First-principles data

LAK on r2SCAN geometries predicts that an In atom (neighbours O at 2.07, 2.08, 2.12, 2.14 and 2.39 Å; nearest metal Ga at 3.14 Å; 5.3 Å from the defect) at an O vacancy (charge +1; the missing O was bonded to 1 In and 2 Ga; nearest metals Ga at 1.7 Å, In at 1.9 Å, Ga at 2.3 Å, In at 2.7 Å and Ga at 3.5 Å) in amorphous oxide of In and Ga in the atomic ratio 1:2 (remark: a learned potential made the glass; this form is never the stable one in HSE06) has a net s spin on the atom (in its PAW sphere) of 0.002 electrons, a net p spin on the atom (in its PAW sphere) of 0.000 electrons and a net d spin on the atom (in its PAW sphere) of 0.000 electrons.
HSE06+D3(BJ)//r2SCAN+rVV10 predicts that monolayer MoSe2 (remark: a thin slab's edges, which may be those of its other face) has a valence band maximum relative to the vacuum level of -5.72 eV and a conduction band minimum relative to the vacuum level of -3.81 eV.
r2SCAN+rVV10//rev-vdW-DF2 predicts that the reaction Si2H6* + Cl* → SiH3SiH2* + HCl* on Rh(111) precovered with 4.0 Cl per nm² (1.01 nm² cell) (remark: the same calculation in rev-vdW-DF2 missed its lab check on clean surfaces' barriers; it may split as it lands; the path may rise further; only an estimate, as no saddle converged; the slab's lower magnetic state isn't used; further bonds break past the saddle; the top lies below the separated reactants or products) has an activation barrier from the separately adsorbed reactants of -0.02 eV.
r2SCAN-D4//ωB97X-D3(BJ) gives the removal of NH2 from gaseous WO2(NH2)2 to leave WO2(NH2) (remark: not checked against measurements) a bond dissociation energy at 0 K of 4.25 eV.
ωB97M-V//PBE0-D3(BJ) gives the gas-phase reaction Ti(NMe2)3(OSiH3) → Ti(NMe2)2(OSiH3) + NMe2 (remark: not checked against measurements; unsure, as CCSD(T) disagrees) a bond dissociation enthalpy at 298 K of 310.7 kJ/mol, a Gibbs energy of reaction at 298 K and 1 bar of 251 kJ/mol, a Gibbs energy of reaction at 500 K and 1 bar of 209 kJ/mol and a Gibbs energy of reaction at 700 K and 1 bar of 168 kJ/mol.
transition-state theory on optB88-vdW//r2SCAN+rVV10 predicts that the reaction Si-H* + MoO2Cl2 → Si-Cl* + MoHO2Cl on Si(110):H with one Si–H bond per top-layer atom (1.25 nm² cell, gas at 10 Pa) (remark: r2SCAN+rVV10 missed its lab check on sticking probabilities; with estimated vibrations) has a log10 of the net rate per site in s⁻¹, ignoring competing reactions (150 °C) of -11.8, a log10 of the net rate per site in s⁻¹, ignoring competing reactions (250 °C) of -9.6, a log10 of the net rate per site in s⁻¹, ignoring competing reactions (350 °C) of -8.1 and a log10 of the net rate per site in s⁻¹, ignoring competing reactions (450 °C) of -7.0.
r2SCAN+rVV10 predicts that (1,3-cyclohexadiene)(p-cymene)ruthenium adsorbed on a full inhibitor layer of aniline (bound by aniline → C6H6N* + ½ H2; 1.9 per nm²) on bare Ru(0001) (1.57 nm² cell) (remark: not checked against measurements) has a molecular adsorption energy (negative if bound) of -1.20 eV.
r2SCAN predicts that an O vacancy near the interface of amorphous ZrO2 on amorphous Al2O3 (0.9 Å into the amorphous Al2O3 from interface 1, at a site bonded to 2 Al + 1 Zr) (remark: one site in one model; includes a wider rearrangement of the stack; not converged with the cell's size; a lower structure may be missing; the same calculation in HSE06 missed its lab check) has a transition level above valence band of amorphous ZrO2 (+2/0) of 3.29 eV.
harmonic transition-state theory on RPBE//rev-vdW-DF2 predicts that the decomposition step of surface-bound cyclic CH2CH2CH2CH2CH2CH2CH2CH2 to cyclic CH2CH2CH2CH2CH2CH2CH2CH plus adsorbed H on Ir(211) (remark: the reactant is unbound in this method, so this means little) has a log10 of the forward rate constant in s⁻¹ (200 °C) of 9.6, a log10 of the forward rate constant in s⁻¹ (300 °C) of 10.2 and a log10 of the forward rate constant in s⁻¹ (400 °C) of 10.6.
r2SCAN+rVV10 gives a Hf atom (in C6H18HfN3; bonded to 3 N, and to 3 O of the surface) of the adsorbed product of the step O-H* + Hf(NMe2)4 → O-Hf(NMe2)3* + HNMe2 on hydroxyl-covered hexagonal La2O3(0001) bearing 10.0 OH groups per square nanometer (coverage 0.83 per nm²) (remark: one of several forms of this termination; the surface is metastable, as it has a lower form; the product may have lower forms) a shortest bond length Hf-N of 2.09 Å, a longest bond length Hf-N of 2.17 Å, a shortest bond length Hf-O (to the surface) of 2.00 Å, a longest bond length Hf-O (to the surface) of 2.41 Å and a height above the adsorbate-free surface's top heavy atom of 1.3 Å.
r2SCAN+rVV10 predicts that (Sc_Al, O_N) defect pair at the 180° domain wall parallel to (21-30) in hexagonal wurtzite AlN (an IDB* with a kink every 2½ cells, whose step moves those kinks, charge +1, defect at (0.333, 0.667, 0) and (0.667, 0.333, 0) of the non-polar parent's cell, one defect per 82 Å² of wall) (remark: not checked against measurements; uncorrected for its images' field, which can attract the wall) has a barrier for the wall to step through the defect (easier direction) of 0.375 eV, a barrier for the wall to step through the defect (harder direction) of 0.377 eV, a highest overall climb for the wall to pass the defect (easier direction) of 1.300 eV and a highest overall climb for the wall to pass the defect (harder direction) of 1.308 eV.
r2SCAN ΔSCF predicts that an O atom (of a hydroxyl; neighbours Ga at 1.90 Å (which has 4 O), Zn at 1.99 Å (4 O), Zn at 2.19 Å (4 O); H at 1.005 Å; 1.01 Å from the defect) at interstitial H (charge -1; as a hydroxyl; nearest metals Ga at 2.4 Å, Zn at 2.4 Å, Ga at 2.7 Å, Ga at 2.9 Å and Ga at 2.9 Å) in amorphous oxide of Ga and Zn in the atomic ratio 2:1 (remark: a learned potential made the glass; metals trap two of the electrons, and in HSE06 such forms are almost never as stable as charge +1; includes a lasting rearrangement of the glass; without the cell's charged background, about 0.2 eV higher per unit of positive charge) has a core-level O 1s binding-energy shift (relative to its element's mean in the defect-free film) of 1.53 eV.
r2SCAN-D4//ωB97X-D3(BJ) gives the polar dissociation of gaseous SiF2(OSiH3) under electron impact (negative ion: SiF2⁻, positive ion: rearranged SiH3O⁺) (remark: not checked against measurements) a thermochemical threshold energy at 0 K of 9.67 eV.
LAK on r2SCAN geometries predicts that an O atom (bonded to 3 In and 1 Zn at 2.05 to 2.45 Å) in amorphous InGaZnO_x (In/Ga/Zn molar ratio 3/1/2) (defect-free, quenched sample 2) (remark: such values missed their lab check; a learned potential made the glass) has a quadrupole coupling C_Q of ¹⁷O of -2.37 MHz.
r2SCAN predicts that the 11 O atoms (those within 4 Å of the defect) at an O vacancy (charge +2; the missing O was bonded to 2 In and 2 Zn; nearest metals Zn at 2.0 Å, Zn at 2.4 Å, In at 2.4 Å, In at 2.7 Å and Zn at 3.0 Å) in amorphous InGaZnO_x (In/Ga/Zn molar ratio 5/1/6) (remark: not checked against measurements; a learned potential made the glass; without the cell's charged background, about 0.2 eV higher per unit of positive charge) has a mean initial-state O 1s binding-energy shift (relative to the same atoms without the defect) of 0.27 eV.
r2SCAN-D4//ωB97X-D3(BJ) gives e + Se(SiH3)Cl → SiH3 + SeCl+ + 2e (dissociative ionization, gas phase) (remark: not checked against measurements) a thermochemical threshold energy at 0 K of 12.08 eV.
r2SCAN gives the recoil ejection of HfF from the surface of initially bare monoclinic HfO2(-111), then modified (O replaced by 2 F: 5.3 per nm²) (kick along the outward normal to the group HfF as a whole, which has 3 Hf-O and 4 Hf-F bonds to the surface and whose Hf lies 1.86 Å below the highest atom, 1.31 nm² cell at 0 K) a mean length of its Hf-O bonds to the surface (before the kick) of 2.17 Å, a mean length of its Hf-F bonds to the surface (before the kick) of 2.28 Å, a Hf-F bond length within the group (before the kick) of 1.87 Å, a total Bader charge of the group (before the kick) of 2.10 e, a Bader charge of the kicked Hf (before the kick) of 2.74 e and a mean Bader charge of the F bonded to it (before the kick) of -0.76 e.
LAK on r2SCAN geometries predicts that an In atom (neighbours O at 2.08, 2.10, 2.11 and 2.13 Å; nearest metal Zn at 3.02 Å; 4.91 Å from the defect) at an O vacancy (charge +1; the missing O was bonded to 2 In and 2 Zn; nearest metals In at 1.9 Å, Zn at 2.2 Å, In at 2.3 Å, Zn at 2.6 Å and In at 3.4 Å) in amorphous In-Ga-Zn oxide (In:Ga:Zn = 4:2:3) (remark: a learned potential made the glass; this form is never the stable one in HSE06) has a net s spin on the atom (in its PAW sphere) of 0.001 electrons, a net p spin on the atom (in its PAW sphere) of 0.001 electrons and a net d spin on the atom (in its PAW sphere) of 0.000 electrons.
transition-state theory on rev-vdW-DF2//r2SCAN+rVV10 predicts that the reaction CF3C2H4SH → C3H4F3S* + H* (by S-H scission) on bare W(110) (1.13 nm² cell, gas at 10 Pa) (remark: this method missed its lab check on sticking probabilities; an upper limit; no saddle was found) has a log10 of the reaction probability per collision (250 °C) of 0.0.
HSE06 on r2SCAN+rVV10 geometries predicts that polar orthorhombic (Pca21) HfO2 with Mg on 3.12% of the cation sites and compensating vacancies on 1.56% of the O sites ((111) film at +3% biaxial strain, one quasi-random Hf31MgO63 cell, uniform polarization reversal with the polar and spacer layers swapping roles) (remark: not checked against measurements; may be too low, as this method's own top may lie elsewhere; another path to the same state is lower) has a switching barrier of 17.6 meV per formula unit.
PBEsol (partly with r2SCAN force constants) + T-matrix and Boltzmann transport predicts that Ni_C in 3C-silicon carbide in F-43m, no. 216 (charge +2, Ni relaxed off the site, like an interstitial beside a vacancy, no free-carrier scattering, 1e20 defects/cm³) (remark: the same calculation in r2SCAN missed its lab check on dopants that give free carriers; from a small supercell, whose images affect the defect strongly) has a mean phonon-defect scattering rate from the mass change alone (2 THz) of 0.23 ns⁻¹, a mean phonon-defect scattering rate from the mass change alone (3 THz) of 1.5 ns⁻¹, a mean phonon-defect scattering rate from the mass change alone (4 THz) of 6.8 ns⁻¹, a mean phonon-defect scattering rate from the mass change alone (6 THz) of 100 ns⁻¹, a mean phonon-defect scattering rate from the mass change alone (8 THz) of 95 ns⁻¹ and a mean phonon-defect scattering rate from the mass change alone (12 THz) of 52 ns⁻¹.
r2SCAN predicts that an In atom (bonded to 6 O; to 5 O without the defect; 2.90 Å from the defect) at interstitial H (charge -1; as a hydroxyl; nearest metals In at 2.7 Å, In at 2.9 Å, In at 2.9 Å, In at 3.0 Å and In at 3.2 Å) in a-In2O3 (remark: such values missed their lab check, which had only other elements; a learned potential made the glass; the structure isn't a minimum in HSE06; it may ionize in a larger cell; metals trap two of the electrons, and in HSE06 such forms are almost never as stable as charge +1; includes a lasting rearrangement of the glass) has a quadrupole coupling C_Q of ¹¹⁵In of -168 MHz and a field-gradient asymmetry η of 0.72.
HSE06 predicts that TaNiGe in Pnma (r2SCAN structure, axes b < a < c) has a mean Fermi velocity of 4.47 ×10⁵ m/s.
LAK on r2SCAN geometries gives a Ga atom (bonded to 5 O at 1.86 to 2.07 Å) in amorphous InGaZnO_x (In/Ga/Zn molar ratio 1/3/2) (defect-free, quenched sample 5) (remark: such values missed their lab check; a learned potential made the glass) a quadrupole coupling C_Q of ⁷¹Ga of 12.5 MHz.